Simulation summary

HSE06-D3(BJ)//r2SCAN+rVV10 run on hydroxylated monoclinic HfO2(-111), with 2.3 terminal OH and 2.3 bridging OH per nm², reaction O-H* + SnBr4 → O-SnBr3* + HBr (first ligand exchange), 1.31 nm² cell (remark: r2SCAN+rVV10 missed its lab check on barriers; a lower path may exist) finished: activation barrier (from an intermediate) = 1.20 eV, transition-state energy (relative to the separated reactants) = -0.95 eV, reverse barrier (from an intermediate) = 1.35 eV, overall barrier (largest rise from any state to a later one, desorption included) = 1.62 eV
HSE06 run on 4H-SiC, Al at the Si position adjacent to a C antisite on the Si site (Al(Si)–C(Si)), in its lowest form at each charge (remark: not checked against measurements) finished: relaxation volume (charge 0) = -6.3 Å³, slope of the formation energy with tensile biaxial strain in the (001) plane (charge 0) = 174 meV/%, slope of the formation energy with tensile strain under uniaxial stress along [100] (charge 0, minimum over orientations) = 51 meV/%, slope of the formation energy with tensile strain under uniaxial stress along [100] (charge 0, maximum over orientations) = 101 meV/%
r²SCAN run on GaAlAs2 (P-4m2) with Si on 6.25% of the Ga sites (6.8×10²⁰ cm⁻³), ordered alloy, periodic array of neutral dopants, at the undoped r2SCAN lattice, no spin-orbit coupling (remark: not checked against measurements) finished: shift of the valence band edge on doping (aligned at the host's cores) = -0.054 eV, spectral weight kept by the valence band edge = 99 %, share of the valence band edge on Si = 0.4 %, shift of the conduction band edge on doping (aligned at the host's cores) = -0.112 eV, spectral weight kept by the conduction band edge = 95 %, share of the conduction band edge on Si = 4.8 %
DD-RSH-CAM run on cubic diamond (C), Zn interstitial (Zn(i)) finished: distance from the Zn atom to its nearest neighbour, C (charge +2) = 1.73 Å, distance from the Zn atom to its nearest neighbour, C (charge 0) = 1.72 Å, distance from the Zn atom to its nearest neighbour, C (charge -1) = 1.75 Å, distance from the Zn atom to its nearest neighbour, C (charge -2) = 1.77 Å
DD-PBE0 run on F on O's site in amorphous Ga-Zn oxide (Ga:Zn = 2:1), mean over sites (remark: a learned potential made the glass; not checked against measurements) finished: transition level below conduction band (+1/-1) = 0.25 eV
r²SCAN run on amorphous In-Ga-Zn oxide (In:Ga:Zn = 5:1:3), Zn atom (bonded to 4 O; to 5 O without the defect; 2.25 Å from the defect) at an O vacancy holding two H (charge +2; as one H on metal and a hydroxyl; the missing O was bonded to 2 In and 2 Zn; nearest metals In at 1.9 Å, Zn at 2.1 Å, Zn at 2.2 Å, In at 2.6 Å and Zn at 3.7 Å) (remark: such values missed their lab check; a learned potential made the glass) finished: quadrupole coupling C_Q of ⁶⁷Zn = 12.3 MHz, field-gradient asymmetry η = 0.33
r2SCAN+rVV10 run on polar orthorhombic Hf0.5Zr0.5O2 (space group 29) with cation-site Mg at 6.25% and compensating O vacancies on 3.12% of the O sublattice, (111) film at +2% biaxial strain, one quasi-random Hf15Zr15Mg2O62 cell, uniform polarization reversal with oxygen crossing the cation planes, through Pbcm (remark: this method missed its lab check; real films switch at far lower fields) finished: intrinsic coercive field from the path's steepest slope (forward) = 21.9 MV/cm, intrinsic coercive field from the path's steepest slope (backward) = 16.0 MV/cm
optB86b-vdW on r2SCAN geometries run on AuAl2 (space group Fm-3m), Be migration by the vacancy mechanism, on Al's site, paired with a vacancy of Al (remark: not checked against measurements) finished: solute-vacancy binding energy (positive if they attract) = 0.01 eV
G0W0@ωB97X-D3(BJ)//ωB97X-D3(BJ) run on gaseous Rh(NMe2), name: (dimethylamido)rhodium (remark: not checked against measurements) finished: binding energy of occupied level 1 (counted from the highest, with levels of like energy grouped) = 7.0 eV, binding energy of occupied level 2 (counted from the highest, with levels of like energy grouped) = 7.0 eV, binding energy of occupied level 3 (counted from the highest, with levels of like energy grouped) = 7.2 eV, binding energy of occupied level 4 (counted from the highest, with levels of like energy grouped) = 7.7 eV, binding energy of occupied level 5 (counted from the highest, with levels of like energy grouped) = 8.0 eV, binding energy of occupied level 6 (counted from the highest, with levels of like energy grouped) = 8.1 eV
PBEsol on r2SCAN geometries run on Bi substituting for Ta in amorphous Ir45Ta55, mean over sites (remark: not checked against measurements; a learned potential made the glass; only 2 sites gave a value) finished: substitution energy (against bulk Bi and bulk Ta) = 2.41 eV
r²SCAN run on Si vacancy with added H near the interface of HfO2/SiO2 on Si(001), 3.0 Å into the Si from interface 1, the upper (001) face of Si against SiO2 (remark: one site in one model; a nearby site is lower; a lower state of another sort isn't counted; not checked against measurements) finished: passivation reaction energy (negative if exothermic) exchanging atoms with H2 molecules (Fermi level at mid-gap of Si) = -0.99 eV
r2SCAN+rVV10//rev-vdW-DF2 run on SiH3CH3* → CH3* + SiH3* on Co-precovered, Si-terminated CoSi2(111) (5.4 Co/nm²), 1.12 nm² cell (remark: not checked against measurements; may include the slab's own magnetism; an adsorbed state may be short-lived; it may split as it lands; the program warned about an electronic state) finished: reaction energy (each species adsorbed separately) = -0.73 eV
r2SCAN+rVV10//rev-vdW-DF2 run on solid Ga(C8H7F3NO2)3 (C8H7F3NO2 has SMILES Cc1nc(C=C([O-])C(F)(F)F)oc1C), molecular crystal, space group Pbca, 8 formula units per primitive cell, hypothetical packing copied from the Al analogue (remark: the same calculation in rev-vdW-DF2 missed its lab check on differences between like compounds) finished: static sublimation energy (no vibrations) = 177.4 kJ/mol, sublimation enthalpy at 298 K (estimated as the static energy minus 2RT) = 172.5 kJ/mol
RPBE run on single Ir adatom at a B step (with a triangular microfacet) of fcc Co(111) (remark: the same calculation in r2SCAN+rVV10 missed its lab check on metal adatoms; one such structure, met by chance) finished: adsorption energy from the free atom, once it has entered or rearranged the surface = -6.117 eV
r2SCAN on HSE06 geometries run on Si, Cl interstitial (Cl(i)), charge 0, spin 1/2, about C2 symmetry, nucleus: Si with 4 Si at 2.35 to 2.36 Å, 4.46 Å from the atom with the most spin, mean of 2 alike (remark: the cell is far too small for this state; sensitive to the k-mesh) finished: net spin on the atom (in its Voronoi cell) = 0.005 electrons
ωB97X-D3(BJ) run on post-reaction complex for the gas-phase ligand metathesis RhCl(PF3)2 + SiH(CH3)3 → RhH(PF3)2 + SiCl(CH3)3, singlet finished: Si-Cl distance (bond that the reaction forms) = 2.13 Å, Si-Cl Mayer bond order (bond that the reaction forms) = 0.86